Q: What does r2SCAN+rVV10 give for KTbGeS₄ (P2₁)?
A: The rms vibrational amplitude of potassium along a single axis at T = 298 K is 0.163 Å, the rms vibrational amplitude of terbium along a single axis at T = 298 K is 0.102 Å, the rms vibrational amplitude of germanium along a single axis at T = 298 K is 0.101 Å and the rms vibrational amplitude of sulfur along a single axis at T = 298 K is 0.115 Å.